DFT results

According to r2SCAN+rVV10, the reaction O-H* + Si(nPr)(OMe)3 → O-Si(OMe)3* + C3H8 (first ligand exchange) on amorphous SiO2 with an areal OH density of 4.1 groups/nm² (1.45 nm² cell) (remark: this method missed its lab check on barriers; one patch of a glass that a learned potential made) has an Ea from the adsorbed state of 2.11 eV, a ΔETS with reactants at infinite separation as reference of 0.70 eV, an activation energy of the reverse reaction starting from the adsorbed products of 3.20 eV and an overall energy barrier including desorption (largest rise from any state to a later one) of 2.11 eV.